DFT results

CaNiZnSi2 in I-4m2, (101) slab, outermost layer a half layer of Ca, subsurface Ni and, on the other side, outermost layer a half layer of Ca, subsurface Zn by r2SCAN => averaged surface energy E_surf 1.30 J/m^2, tensile surface stress averaged over both faces and all in-plane directions 0.6 N/m
manganese gallium selenide (MnGa2Se4) in I-4, (001) slab, outermost layer a half layer of Ga, subsurface 2 Se by r2SCAN => averaged surface energy E_surf 0.75 J/m^2, occupied surface-state energy referenced to the valence band top 0.29 eV, offset of the empty surface band minimum below the bulk CBM 0.92 eV, tensile surface stress averaged over both faces and all in-plane directions 0.6 N/m